1. isolated neutral Ne–Nb atom pair, lowest state found, a positive value means Nb is the positive end of the dipole: scalar-relativistic r²SCAN dipole moment at a separation of 1.1 Å -2.05 D, dipole moment at a separation of 1.2 Å -2.06 D, dipole moment at a separation of 1.3 Å -2.29 D, dipole moment at a separation of 1.4 Å -3.73 D, dipole moment at a separation of 1.5 Å -2.96 D, dipole moment at a separation of 1.6 Å -2.42 D
2. bare Si(100), with buckled dimers (p(2×2)), gain peak (mostly the symmetric C-H stretch of CH3 bonded to C) in the infrared difference spectrum (after less before, reacting groups only, field normal to the surface, 20 cm-1 line width) of the step Hf(NEtMe)4 → Hf(NEtMe)3* + NEtMe*, 1.2 nm² cell: r²SCAN+rVV10 (remark: not checked against measurements; this method's intensities are noisy on Si and Ge, and weak ones by twofold or more; the product may have lower forms) infrared intensity per cell of a single line as high as the gain peak 33 km/mol